Computed values

amorphous InGaZnO4, O atom (bonded to 3 In and 1 Zn; 3.45 Å from the defect) at interstitial H (charge +1; as a hydroxyl; nearest metals In at 2.5 Å, In at 2.7 Å, In at 2.7 Å, Ga at 2.7 Å and Ga at 2.8 Å) by LAK on r2SCAN geometries (remark: such values missed their lab check; a learned potential made the glass) => ¹⁷O quadrupolar coupling constant C_Q -2.70 MHz